The reaction O-H* + SiH3(NSi2H6) → O-SiH3* + disilazane (first ligand exchange) on amorphous SiO2 with 4.1 OH/nm² (1.45 nm² cell) was studied in transition-state theory on ωB97M-V//r2SCAN+rVV10 with a CCSD(T) cluster correction (remark: r2SCAN+rVV10 missed its lab check on barriers; one patch of a glass that a learned potential made), where its decadic logarithm of the rate per available site in 1/s, from the gas phase over the barrier, at 1 Torr and 100 °C equals -1.0, its decadic logarithm of the rate per available site in 1/s, from the gas phase over the barrier, at 1 Torr and 200 °C equals -1.0, its decadic logarithm of the rate per available site in 1/s, from the gas phase over the barrier, at 1 Torr and 300 °C equals -0.9, its decadic logarithm of the rate per available site in 1/s, from the gas phase over the barrier, at 1 Torr and 400 °C equals -0.9, its log10 of the rate constant in s⁻¹ from the adsorbed state at 100 °C equals 2.2 and its log10 of the rate constant in s⁻¹ from the adsorbed state at 200 °C equals 4.1.
Within transition-state theory on HSE06-D3(BJ)//r2SCAN+rVV10 with a ωB97M-V cluster correction, the etch step (*Si)(*SiH)2SiH + CF2(g) → (*SiH)2SiH-CF2-*Si (CF2 inserting into the Si-Si back bond) on (110)-oriented silicon in which every top surface atom carries one H atom (1.25 nm² cell) (remark: r2SCAN+rVV10 missed its lab check on barriers) is found to have a log base 10 of the number of barrier crossings per second per open site from the gas at 25 °C and 1 Torr of -27.9, a log base 10 of the number of barrier crossings per second per open site from the gas at 250 °C and 1 Torr of -15.4, a log base 10 of the number of barrier crossings per second per open site from the gas at 600 °C and 1 Torr of -8.6 and a log10 of the rate constant in s⁻¹ for reaction from the adsorbed state at 25 °C of -19.8.
The etch step (*C)3SiH + NF2(g) → (*C)3Si• + NHF2(g) (NF2• taking H) on H/4H-SiC(0001) at a coverage of one H on every surface Si site (0.98 nm² cell) was studied in transition-state theory on RPBE//r2SCAN+rVV10 (remark: r2SCAN+rVV10 missed its lab check on barriers; on the hexagonally stacked one of this polytype's two terraces; semilocal DFT tends to lower or remove radicals' barriers; the products lie above the transition state), where its log base 10 of the number of barrier crossings per second per open site from the gas at 25 °C and 1 Torr equals -11.1, its log base 10 of the number of barrier crossings per second per open site from the gas at 250 °C and 1 Torr equals -5.2 and its log base 10 of the number of barrier crossings per second per open site from the gas at 600 °C and 1 Torr equals -1.9.
The reaction SiH4(g) + Cl* → H* + SiH3Cl(g) (exchange with a surface group; the two bonds swap partners) at a surface Si atom on Cl-covered Si(001)-2×1, with one Ge atom just under the site (2.36 nm² cell) was studied in transition-state theory on ωB97M-V//r2SCAN+rVV10 with a CCSD(T) cluster correction (remark: not checked against measurements), where its decadic logarithm of the rate per available site in 1/s, from the gas phase over the barrier, at 1 Torr and 400 °C equals -9.5, its decadic logarithm of the rate per available site in 1/s, from the gas phase over the barrier, at 1 Torr and 600 °C equals -6.6, its decadic logarithm of the rate per available site in 1/s, from the gas phase over the barrier, at 1 Torr and 800 °C equals -4.7 and its decadic logarithm of the rate per available site in 1/s, from the gas phase over the barrier, at 1 Torr and 1000 °C equals -3.4.
The etch step (*Ge)2GeBr2 + HBr(g) → (*Ge)GeBr3 + *GeH (HBr breaking the Ge-Ge back bond; once the site has reacted with 1 Br2) on Br-terminated Ge(100)-(2×1) (one Br per dimer atom) (1.28 nm² cell) was studied in transition-state theory on rev-vdW-DF2//r2SCAN+rVV10 (remark: r2SCAN+rVV10 missed its lab check on barriers; includes the strain of a crowded layer; one ligand starts as a bridge to another atom; other bonds change too), where its log base 10 of the number of barrier crossings per second per open site from the gas at 25 °C and 1 Torr equals -24.9, its log base 10 of the number of barrier crossings per second per open site from the gas at 250 °C and 1 Torr equals -13.2, its log base 10 of the number of barrier crossings per second per open site from the gas at 600 °C and 1 Torr equals -6.8, its log10 of the rate constant in s⁻¹ for reaction from the adsorbed state at 25 °C equals -18.9 and its log10 of the rate constant in s⁻¹ for reaction from the adsorbed state at 250 °C equals -6.0.
The etch step (*N)SiF3 + FNO(g) → *N(NO) + SiF4(g) (FNO breaking the last Si-N back bond; once the site has reacted with 2 HF) on a-Si3N4 with coverages of 4.3 nm⁻² for F and 4.3 nm⁻² for NH (at the Si that starts bonded to F at 1.57, F at 1.58, F at 1.58 and N at 1.67 Å, whose 1.67 Å bond breaks, 1.16 nm² cell) was studied in transition-state theory on HSE06-D3(BJ)//r2SCAN+rVV10 (remark: r2SCAN+rVV10 missed its lab check on barriers; a lower path may exist; its edge-sharing tetrahedra may be unusually reactive; one patch of a glass that a learned potential made; one site of one small amorphous model; the surface is metastable, as it has a lower form), where its log base 10 of the number of barrier crossings per second per open site from the gas at 25 °C and 1 Torr equals -4.8, its log base 10 of the number of barrier crossings per second per open site from the gas at 250 °C and 1 Torr equals -2.5, its log base 10 of the number of barrier crossings per second per open site from the gas at 600 °C and 1 Torr equals -1.0, its log10 of the rate constant in s⁻¹ for reaction from the adsorbed state at 25 °C equals 1.9, its log10 of the rate constant in s⁻¹ for reaction from the adsorbed state at 250 °C equals 5.9 and its log10 of the rate constant in s⁻¹ for reaction from the adsorbed state at 600 °C equals 8.1.